Crystal  Space group  Functional  Remark  Result
MgAl2TeSe3  P1, triclinic  r2SCAN+rVV10  -  elastic stiffness constant C44 31.1 GPa; elastic stiffness constant C55 31.5 GPa; elastic stiffness constant C66 25.5 GPa; elastic stiffness constant C14 1.2 GPa; elastic stiffness constant C15 -3.4 GPa; elastic stiffness constant C16 3.2 GPa
C8H9F8N4NiP  C2/c, monoclinic  r2SCAN+rVV10  -  elastic stiffness constant C44 6.5 GPa; elastic stiffness constant C55 9.8 GPa; elastic stiffness constant C66 39.7 GPa; elastic stiffness constant C15 -4.5 GPa; elastic stiffness constant C25 -1.3 GPa; elastic stiffness constant C35 -6.6 GPa
La2Pt4ZnSi3  P-4m2, tetragonal  r²SCAN  -  elastic stiffness constant C11 223 GPa; elastic stiffness constant C12 84.6 GPa; elastic stiffness constant C13 125 GPa; elastic stiffness constant C33 210 GPa; elastic stiffness constant C44 61.3 GPa; elastic stiffness constant C66 10.6 GPa
NiPt2Se6  C2/m, monoclinic  r2SCAN+rVV10  -  elastic stiffness constant C11 29.3 GPa; elastic stiffness constant C12 15.6 GPa; elastic stiffness constant C13 18.6 GPa; elastic stiffness constant C22 140 GPa; elastic stiffness constant C23 49.1 GPa; elastic stiffness constant C33 141 GPa
ordered W0.75Mo0.25B  Imm2, orthorhombic  r²SCAN  -  elastic stiffness constant C11 592 GPa; elastic stiffness constant C12 231 GPa; elastic stiffness constant C13 229 GPa; elastic stiffness constant C22 597 GPa; elastic stiffness constant C23 229 GPa; elastic stiffness constant C33 606 GPa
BaTiGeO5  C2/c, monoclinic  r²SCAN  elastically unstable  elastic stiffness constant C11 203 GPa; elastic stiffness constant C12 62.8 GPa; elastic stiffness constant C13 77.1 GPa; elastic stiffness constant C22 266 GPa; elastic stiffness constant C23 86.6 GPa; elastic stiffness constant C33 240 GPa
Y3IrAg  Fmmm, orthorhombic  r²SCAN  -  elastic stiffness constant C11 150 GPa; elastic stiffness constant C12 45.4 GPa; elastic stiffness constant C13 46.8 GPa; elastic stiffness constant C22 93.7 GPa; elastic stiffness constant C23 58.7 GPa; elastic stiffness constant C33 109 GPa
CoGaF5  C2/c  r2SCAN+U  elastically unstable  elastic stiffness constant C11 190 GPa; elastic stiffness constant C12 15.9 GPa; elastic stiffness constant C13 66.2 GPa; elastic stiffness constant C22 143 GPa; elastic stiffness constant C23 52.9 GPa; elastic stiffness constant C33 154 GPa
CaB3O3(OH)5·H2O  P-1, triclinic  r2SCAN+rVV10  -  elastic stiffness constant C45 8.8 GPa; elastic stiffness constant C46 -6.2 GPa; elastic stiffness constant C56 -2.7 GPa
Y4Sc3S8  C2/m, monoclinic  r²SCAN  -  elastic stiffness constant C11 203 GPa; elastic stiffness constant C12 28.2 GPa; elastic stiffness constant C13 26.7 GPa; elastic stiffness constant C22 203 GPa; elastic stiffness constant C23 26.2 GPa; elastic stiffness constant C33 202 GPa
LaMoBO6  P21, monoclinic  r²SCAN  -  elastic stiffness constant C11 168 GPa; elastic stiffness constant C12 51.2 GPa; elastic stiffness constant C13 77.8 GPa; elastic stiffness constant C22 155 GPa; elastic stiffness constant C23 83.5 GPa; elastic stiffness constant C33 169 GPa
Tb3Rh3Ga8  Immm, orthorhombic  r²SCAN  -  elastic stiffness constant C11 185 GPa; elastic stiffness constant C12 74.6 GPa; elastic stiffness constant C13 67.0 GPa; elastic stiffness constant C22 154 GPa; elastic stiffness constant C23 76.8 GPa; elastic stiffness constant C33 175 GPa
NbVO4  P21/c, monoclinic  r2SCAN+U  -  elastic stiffness constant C44 143 GPa; elastic stiffness constant C55 98.4 GPa; elastic stiffness constant C66 183 GPa; elastic stiffness constant C15 24.7 GPa; elastic stiffness constant C25 -25.9 GPa; elastic stiffness constant C35 11.2 GPa
Sr2PdSnO6  P21/c  r²SCAN  -  elastic stiffness constant C46 -3.8 GPa
La3MnFeS7  P63, hexagonal  r²SCAN  -  elastic stiffness constant C11 109 GPa; elastic stiffness constant C12 38.4 GPa; elastic stiffness constant C13 46.9 GPa; elastic stiffness constant C33 70.0 GPa; elastic stiffness constant C44 32.8 GPa
C13H16N2S  P-1  r2SCAN+rVV10  -  elastic stiffness constant C24 0.4 GPa; elastic stiffness constant C25 1.5 GPa; elastic stiffness constant C26 -2.8 GPa; elastic stiffness constant C34 -0.4 GPa; elastic stiffness constant C35 -1.1 GPa; elastic stiffness constant C36 0.7 GPa
ordered TiGe0.25Si0.75  P21/m, monoclinic  r²SCAN  -  elastic stiffness constant C44 147 GPa; elastic stiffness constant C55 94.5 GPa; elastic stiffness constant C66 89.5 GPa; elastic stiffness constant C15 1.5 GPa; elastic stiffness constant C25 0.2 GPa; elastic stiffness constant C35 1.2 GPa
Hf  Cmcm, orthorhombic  r²SCAN  -  elastic stiffness constant C44 59.6 GPa; elastic stiffness constant C55 66.8 GPa; elastic stiffness constant C66 38.6 GPa
C26H28CoN4O12  P-1, triclinic  r2SCAN+rVV10  -  elastic stiffness constant C45 -2.9 GPa; elastic stiffness constant C46 -7.2 GPa; elastic stiffness constant C56 6.7 GPa
LaAlSi2  P-3m1, trigonal  r²SCAN  -  elastic stiffness constant C11 129 GPa; elastic stiffness constant C12 62.5 GPa; elastic stiffness constant C13 47.8 GPa; elastic stiffness constant C33 134 GPa; elastic stiffness constant C44 53.8 GPa; elastic stiffness constant C14 13.4 GPa
SrAu2SiS4  I222  r2SCAN+rVV10  -  elastic stiffness constant C11 96.3 GPa; elastic stiffness constant C12 21.0 GPa; elastic stiffness constant C13 34.2 GPa; elastic stiffness constant C22 62.3 GPa; elastic stiffness constant C23 26.3 GPa; elastic stiffness constant C33 36.5 GPa
AuSbO4  C2/c, monoclinic  r²SCAN  -  elastic stiffness constant C11 87.5 GPa; elastic stiffness constant C12 42.8 GPa; elastic stiffness constant C13 20.5 GPa; elastic stiffness constant C22 41.8 GPa; elastic stiffness constant C23 16.5 GPa; elastic stiffness constant C33 115 GPa
V13Rh3  Amm2, orthorhombic  r²SCAN  -  elastic stiffness constant C11 352 GPa; elastic stiffness constant C12 155 GPa; elastic stiffness constant C13 152 GPa; elastic stiffness constant C22 330 GPa; elastic stiffness constant C23 178 GPa; elastic stiffness constant C33 330 GPa
Y2TiSnO7  Imma, orthorhombic  r²SCAN  -  elastic stiffness constant C44 113 GPa; elastic stiffness constant C55 89.4 GPa; elastic stiffness constant C66 114 GPa
chalcopyrite Ga0.5Al0.5As  -  r²SCAN  -  elastic stiffness constant C11 117 GPa; elastic stiffness constant C12 52.9 GPa; elastic stiffness constant C13 52.9 GPa; elastic stiffness constant C33 117 GPa; elastic stiffness constant C44 59.1 GPa; elastic stiffness constant C66 58.9 GPa
YSc2Zn6  P6/mmm  r²SCAN  -  elastic stiffness constant C11 180 GPa; elastic stiffness constant C12 45.0 GPa; elastic stiffness constant C13 49.1 GPa; elastic stiffness constant C33 103 GPa; elastic stiffness constant C44 48.8 GPa
Sc4GaGeN  Cmcm, orthorhombic  r²SCAN  -  elastic stiffness constant C11 210 GPa; elastic stiffness constant C12 43.0 GPa; elastic stiffness constant C13 57.5 GPa; elastic stiffness constant C22 195 GPa; elastic stiffness constant C23 42.7 GPa; elastic stiffness constant C33 210 GPa
Sm(SO4)(OH)  P21/c, monoclinic  r²SCAN  -  elastic stiffness constant C46 18.1 GPa
GaAl2  Pnma, orthorhombic  r²SCAN  -  elastic stiffness constant C44 29.4 GPa; elastic stiffness constant C55 19.4 GPa; elastic stiffness constant C66 28.5 GPa
Pd3Au2Zn  Cmmm, orthorhombic  r²SCAN  -  elastic stiffness constant C11 264 GPa; elastic stiffness constant C12 79.5 GPa; elastic stiffness constant C13 146 GPa; elastic stiffness constant C22 254 GPa; elastic stiffness constant C23 157 GPa; elastic stiffness constant C33 180 GPa
W  Pm-3n, cubic  r²SCAN  -  elastic stiffness constant C11 629 GPa; elastic stiffness constant C12 159 GPa; elastic stiffness constant C44 103 GPa
CaAg3O(PO4)3  P21/m  r²SCAN  -  elastic stiffness constant C11 66.6 GPa; elastic stiffness constant C12 53.0 GPa; elastic stiffness constant C13 57.3 GPa; elastic stiffness constant C22 177 GPa; elastic stiffness constant C23 66.5 GPa; elastic stiffness constant C33 164 GPa